First-principles data

crystal	symmetry	method	result
ScGa3O6	R-3	r²SCAN	enthalpy of formation -2.48 eV/atom
Ge3ZnZr5	P63/mcm	r²SCAN	incompressibility 129 GPa
Ga4Li2NaSbTe6	P1	r²SCAN	V/N 30.9 Å³/atom
Cr2CuO7	C2/c	r2SCAN+U+rVV10	crystal density 3.33 g/cm^3; ΔE vs. competing phases 68 meV atom⁻¹